We ran DFT-PBEsol on Co₂NiSe₄ in #227 (-1% biaxial strain in the (001) plane) and found that its DOS near EF (about ±0.4 eV) is 0.489 states/eV per atom, its E_strain is 2.095 meV/atom and its average in-plane normal stress (+ tensile, − compressive) is -2.075 GPa.
When ordered Ta₀.₂₅Nb₀.₇₅Co₃ in #25 (-2.4% uniaxial strain along [010]) is calculated with DFT-PBE, the DOS near EF (about ±0.4 eV) is 1.044 states/eV per atom.
When AlTa₃C₂ MAX phase (+3.6% biaxial strain in the (0001) plane, other dimensions held) is calculated with DFT (r2SCAN), the DOS near EF (about ±0.4 eV) is 0.275 states/eV per atom, the E_strain is 58.12 meV/atom and the average in-plane normal stress (+ tensile, − compressive) is 17.53 GPa.
When Nb₄Ta₃N₇ in #12 (at 1.5 GPa) is calculated with DFT-PBEsol, the DOS near EF (about ±0.4 eV) is 0.386 states/eV per atom.
When Si₇C₃Ge₄ in #160 is calculated with DFT-PBE, the DOS near EF (about ±0.4 eV) is 0.129 states/eV per atom.
When Ni8Ge3Si in Pmm2 (+0.75% uniaxial strain along [010]) is calculated with DFT (LDA), the DOS near EF (about ±0.4 eV) is 0.560 states/eV per atom.
When simple cubic tin is calculated with DFT-PBEsol (remark: doubtful), the DOS near EF (about ±0.4 eV) is 0.557 states/eV per atom.
We ran DFT-PBEsol on SnSi₅ in #187 and found that its DOS near EF (about ±0.4 eV) is 0.125 states/eV per atom.
We ran revPBE on ordered Fe₂As₀.₅P₀.₅ in #99 (+2.4% biaxial strain in the (001) plane) and found that its DOS near EF (about ±0.4 eV) is 0.959 states/eV per atom and its maximum site-projected spin moment is 2.207 μB.
We ran DFT-PBEsol on Ru₂NbZrSi₂ in #6 (+2% uniaxial strain along [100]) and found that its DOS near EF (about ±0.4 eV) is 0.674 states/eV per atom.
We ran vdW-DF on TlBi in P4/mmm and found that its DOS near EF (about ±0.4 eV) is 0.592 states/eV per atom and its max. Γ phonon freq. (computed cell) is 64.07 1/cm.
When SnHfSe₄ in #74 is calculated with DFT-PBEsol, the DOS near EF (about ±0.4 eV) is 0.270 states/eV per atom.
When Si₆C₅Ge in #8 (+0.8% uniaxial strain along [001]) is calculated with DFT-PBEsol, the DOS near EF (about ±0.4 eV) is 0.086 states/eV per atom, the E_strain is 0.642 meV/atom and the stress along the uniaxial loading direction (positive for tension) is 2.199 GPa.
When NiCoSi₄ in #129 (+1.8% shear strain between [001] and [100]) is calculated with DFT-PBE, the DOS near EF (about ±0.4 eV) is 0.225 states/eV per atom, the E_strain is 1.403 meV/atom and the shear stress component is 1.814 GPa.
When NbSeTe in P-3m1 is calculated with DFT (LDA) (remark: doubtful), the DOS near EF (about ±0.4 eV) is 0.757 states/eV per atom.
We ran DFT-PBE on PtCoRu₂Si₈ in #10 and found that its DOS near EF (about ±0.4 eV) is 0.408 states/eV per atom.